Computed values

MnSiO3 in R-3 by HISS -> theoretical smallest direct gap 6.778 eV, largest spin moment on one atom 4.349 μB
CaH2S2 in P-3m1 by HSE06+D3(BJ) -> theoretical smallest direct gap 5.042 eV
TaLi7O6 in R3, uniaxial strain ε = -2.4% along [0001] by r2SCAN50+SOC -> theoretical smallest direct gap 9.734 eV
AsSeBr in R3m by SOGGA -> theoretical smallest direct gap 1.122 eV